Calculated properties

| formula | space group | system | functional | result |
|---|---|---|---|---|
| MnPtNi$_{2}$ | P4/mmm | with the lattice vectors of MnPtPd$_{2}$ | r2SCAN | density of states within about 0.2 eV of the Fermi level 0.636 states/eV per atom; mean Fermi velocity 3.773 10⁵ m/s; spin polarisation near the Fermi level -56.26 %; largest spin moment on one atom 4.127 μB; orbital moment of the most magnetic element 0.012 μB |
| Mo2TaS6 | C2/m | - | LDA | density of states within about 0.2 eV of the Fermi level 0.229 states/eV per atom |